| Compound | Symmetry | Functional | Remark | Result |
|---|---|---|---|---|
| Ba1 Mn1 Pr2 S5 | #140 | PBE | 4f moments left out | maximum on-site magnetic moment 3.74 μ_B; saturation magnetisation μ_0M_s 0.00 T; energy of the lowest non-ferromagnetic order relative to the ferromagnetic state -57 meV per magnetic atom |
| B2 Cs2 Cu1 O5 | #9 | r2SCAN+rVV10 | - | maximum on-site magnetic moment 0.68 μ_B; saturation magnetisation μ_0M_s 0.00 T; energy of the lowest non-ferromagnetic order relative to the ferromagnetic state -2 meV per magnetic atom |
| O4 Os1 Rb2 | #189 | HSE06 | - | maximum on-site magnetic moment 0.72 μ_B; saturation magnetisation μ_0M_s 0.00 T |
| Ga1 Nb2 Ni3 | #194 | r2SCAN | - | maximum on-site magnetic moment 0.55 μ_B; saturation magnetisation μ_0M_s 0.38 T; modulus of the electron spin polarization P(E_F) 42 %; energy of the lowest non-ferromagnetic order relative to the ferromagnetic state 14 meV per magnetic atom |